| Compound | Symmetry | System | Functional | Work function [eV] |
|---|---|---|---|---|
| Dy2IrAu | Fm-3m | (111) surface | r2SCAN | 3.25 |
| ruthenium osmium silicide Ru$_3$OsSi$_4$ | Im$\bar{3}$m, cubic | (100) facet | r2SCAN | 4.66 |